DFT results

| Formula | Symmetry | Theory | Density of states within about 0.2 eV of the Fermi energy [states/eV per atom] | Average vF [10⁵ m/s] |
|---|---|---|---|---|
| molybdenum sulfide MoS2 | R-3m | r2SCAN+rVV10 | 0.452 | 3.563 |